Simulation summary

zincblende AlP (F-43m, cubic), Zn_Al defect, 1 in every 16 substituted | PET-OMAD-S (machine-learned potential) | substitution energy E_sub: 1.3 eV
TaC (P63mc), B substituting for C (site 1 of 2), 1 in 16 | DFT (PBEsol) (remark: doubtful: it includes the strain energy of another functional's geometry) | substitution energy E_sub: 1.1 eV
InAlO3 (R32, rhombohedral), Cd_In defect, 1 in every 8 substituted | DFT (PBEsol) | substitution energy E_sub: 2.9 eV
NiAs-type ZrTe (P63/mmc), Br substituting for Te, 1 in 18 | DFT (PBE) | substitution energy E_sub: 0.9 eV